Compound, Space group, Case, measured, Theory, Remark, Result
Ta4VC2N3, P3m1, -, -, mBEEF, -, average volume per atom 10.5 Å³/atom
rhombohedral Cd₃HgTe₄, No. 160, +1.5% strain applied along the [11̄00] axis, -, r²SCAN, -, frequency of the lowest Γ-point optical mode (negative values denote imaginary frequencies) 19.46 cm^-1
monoclinic Rb₂ZrCl₂I₄, No. 12, "biaxial ε_∥ = +1.5%, (001) plane", -, HSE06, -, average volume per atom 41.6 Å³/atom
cubic perovskite KTaO₃, -, +1% strain applied along the [110] axis, "unstrained KTaO3 (perovskite, Pm-3m): density 6.97 g/cm³", r²SCAN, -, crystallographic density D_x 6.942 g/cm3; mean NN distance 2.163 Å; shortest O–neighbor distance in the first coordination shell 1.996 Å; longest O bond length in the first coordination shell 2.004 Å; mean lateral strain ε_lat -0.256 %
rhombohedral BeZn₄S₄Te, No. 160, -, -, HSE06, -, calculated band gap E_g 1.16 eV
trigonal PbSi₅C₄Ge₂, No. 156, -, -, SevenNet-0 (machine-learned potential), doubtful: it relaxed to a cell whose proportions differ from the given one's by over 8%, bulk modulus K 85 GPa
trigonal Ti₂N, No. 164, -, -, PBEsol+DMFT, -, largest local d moment surviving at long times in the paramagnet 0.146 μB; largest equal-time local magnetic moment of any d shell 1.539 μB; ratio of the quasiparticle effective mass to the band mass 1.186
RhCu2, P-62m, -, -, HSE06, -, calculated band gap E_g 0.00 eV
tetragonal Mg₂CdZnO₄, No. 115, -, -, LDA, -, formation enthalpy -2.03 eV/atom
tetragonal CsAgCl₂, -, -, -, optPBE-vdW, -, formation enthalpy -1.44 eV/atom
VRe, Pm-3m, -, -, rSCAN, -, formation enthalpy -0.41 eV/atom
CuInS2, Pmn21, -, "CuInS2 (chalcopyrite, I-42d): thermal conductivity 0.037 W/(cm K)", PET-OMAD-S (machine-learned potential), -, frequency of the lowest Γ-point optical mode (negative values denote imaginary frequencies) 48.10 cm^-1; average κ_L at 300 K 3.657 W m⁻¹ K⁻¹; direction-averaged lattice contribution to the thermal conductivity at 300 K with every element isotopically pure 3.666 W m⁻¹ K⁻¹
cubic MgSc₂Zn, No. 225, -, -, PBEsol, -, average volume per atom 19.9 Å³/atom
trigonal Zr₂TiNbN₄, No. 156, -, -, r2SCAN+SOC, -, formation enthalpy -1.68 eV/atom
orthorhombic TaSi, No. 62, +0.5% strain applied along the [001] axis, -, LDA (VWN), -, calculated band gap E_g 0.00 eV
tetragonal CuAgB₂S₄, No. 82, -, -, PBEsol, -, average volume per atom 14.8 Å³/atom